tetragonal AlGa$_{2}$BP$_{4}$ [P$\bar{4}$2m] by SCAN -> excess enthalpy over a mechanical mixture of P$\bar{4}$3m AlGa$_{3}$P$_{4}$ and P$\bar{4}$3m AlB$_{3}$P$_{4}$ 64.25 meV per atom